The (001) surface plane of Au$_{2}$NpSi$_{2}$ (I4/mmm) (outermost layer a half layer of Au, subsurface Si) was studied in DFT (r2SCAN), where its surface energy σ equals 1.16 J m-2.

Within r²SCAN+rVV10, the (110) surface plane of Al$_{2}$Bi$_{4}$Sr$_{3}$ (C2/c) (outermost layer Bi, subsurface Al) is found to have a surface energy σ of 0.60 J m-2.

Within r²SCAN+rVV10, the (10-11) surface plane of CsNdTe$_{2}$ (R-3m) (outermost layer a half layer of Cs, subsurface Te) is found to have a surface energy σ of 0.47 J m-2.

The (001) surface of Sn3GeO5 (P21) (ending in half a plane of Sn over Sn) was studied in DFT (r2SCAN), where its surface energy σ equals 0.37 J m-2.

The (101) surface plane of CaC2-type C$_{2}$Yb (outermost layer a half layer of Yb, subsurface C) was studied in DFT (r2SCAN), where its surface energy σ equals 1.79 J m-2.

Within r²SCAN+rVV10, the (001) surface plane of C$_{12}$H$_{12}$Br$_{3}$N$_{2}$Sb (P-1) (outermost layer Br, subsurface HBr) is found to have a surface energy σ of 0.11 J m-2.

Within DFT (r2SCAN), the (101) surface plane of Cu$_{2}$Rb$_{2}$S$_{4}$Ti (P4$_{2}$/mcm) (outermost layer S, subsurface S) is found to have a surface energy σ of 0.61 J m-2.

Within DFT (r2SCAN), the (10-1) surface plane of As$_{4}$Ca$_{3}$Ge$_{2}$ (P2$_{1}$/c) (outermost layer Ge, subsurface Ge and CaAs$_{2}$) is found to have a surface energy σ of 0.54 J m-2.

The (103) surface plane of CoPd$_{2}$Pt$_{2}$ (I4/mmm) (outermost layer a half layer of Co, subsurface Pt) was studied in DFT (r2SCAN), where its surface energy σ equals 1.83 J m-2.

The (100) surface plane of O$_{5}$RuSr$_{2}$ (Pnma) (outermost layer 2 O, subsurface Sr (out of SrRu), O, Ru (out of SrRu) and SrO) was studied in DFT (r2SCAN), where its surface energy σ equals 0.66 J m-2.

Within DFT (r2SCAN), the (010) surface plane of BaFeN$_{2}$ (Cmce) (outermost layer Ba, subsurface 2 N) (remark: The ionisation energy lies outside the usual range, so it may be wrong) is found to have a surface energy σ of 0.54 J m-2.

Within DFT (r2SCAN), the (110) surface plane of Ca$_{4}$InO$_{5}$ (I4/m) (outermost layer a half layer of InO, subsurface CaO) is found to have a surface energy σ of 0.62 J m-2.

The (110) surface plane of CaCu$_{3}$O$_{4}$ (Pm-3n) (outermost layer a half layer of CuO$_{2}$, subsurface Cu) was studied in DFT (r2SCAN), where its surface energy σ equals 1.34 J m-2.

The (0001) surface plane of BBe$_{2}$F$_{2}$O$_{3}$Tl (R32) (outermost layer a half layer of Tl, subsurface F) was studied in DFT (r2SCAN), where its surface energy σ equals 0.26 J m-2.

The (112) surface plane of Cl$_{2}$Tl (I4$_{1}$/a) (outermost layer Cl, subsurface 2 Cl) was studied in r²SCAN+rVV10, where its surface energy σ equals 0.19 J m-2.

Within r²SCAN+U, the (131) surface plane of Co$_{3}$O$_{6}$Y (C2/m) (outermost layer 3 O, subsurface YCo$_{3}$) is found to have a surface energy σ of 1.49 J m-2.

In the lab, Y2O3 (cubic, Ia-3) shows a mean surface energy of 1.66 J/m² (surface enthalpy). Within DFT (r2SCAN), the (111) surface of cubic Y2O3 (Ia-3) (ending in 3 O over 3 O and 3 O) is found to have a surface energy σ of 1.07 J m-2.

The (001) surface plane of Br$_{11}$Nb$_{4}$Rb (Pmma) (outermost layer a half layer of Rb, subsurface Br) was studied in r²SCAN+rVV10, where its surface energy σ equals 0.15 J m-2.

Within DFT (r2SCAN), the (100) surface plane of ordered TiGe$_{0.25}$Si$_{0.75}$ (P2$_{1}$/m) (outermost layer Ti$_{2}$Si$_{2}$, subsurface GeSi) is found to have a surface energy σ of 1.85 J m-2.

The (111) surface of Sr6Mg2N (Fm-3m) (ending in Mg over 3 Sr) was studied in DFT (r2SCAN), where its surface energy σ equals 0.46 J m-2.

The (10-12) surface plane of B$_{8}$La$_{9}$Na$_{3}$O$_{27}$ (P-62m) (outermost layer O (out of O$_{2}$B), subsurface a half layer of O, LaO, OB (out of O$_{2}$B) and NaLaO$_{4}$B$_{2}$) was studied in DFT (r2SCAN), where its surface energy σ equals 0.89 J m-2.

Within DFT (r2SCAN), the (001) surface plane of IrY$_{3}$ (Pnma) (outermost layer Ir, subsurface Y) is found to have a surface energy σ of 1.28 J m-2.

The (11-20) surface plane of LiNbO3-type GeO$_{3}$Zn (R3c) (outermost layer O, subsurface O and O) was studied in DFT (r2SCAN), where its surface energy σ equals 1.32 J m-2.

Within DFT (r2SCAN), the (110) surface plane of rock-salt NTi (outermost layer a half layer of NTi, subsurface NTi) is found to have a surface energy σ of 2.27 J m-2.